Ga₅Al₃As₈ (space group R3m, No. 160)
functional: DFT (PBEsol)
electron band mass: 0.05 m0

indium(III) telluride (space group I4₁md, No. 109)
functional: DFT (PBEsol)
remark: doubtful
electron band mass: 0.39 m0
lab value: In2Te3 (α, F-43m): electron mass 0.7 m_e (density-of-states)

potassium pentaselenide (space group C2/m, No. 12), at 1 GPa
functional: MGGAC
electron band mass: 0.54 m0

strontium zinc oxide (space group R-3m, No. 166), -1% biaxial strain in the (10-10) plane
functional: DFT (PBEsol)
electron band mass: 0.52 m0

Au₅YS₄ (space group P-1, No. 2)
functional: r2SCAN meta-GGA
electron band mass: 0.45 m0

Pb₄CdS₃Se₂ (space group I4/mmm, No. 139)
functional: r2SCAN meta-GGA
electron band mass: 0.23 m0

BaHSeBr (space group P63mc)
functional: revTPSS
electron band mass: 0.78 m0

Cd₂STe (space group I-42d, No. 122)
functional: mTASK
electron band mass: 0.17 m0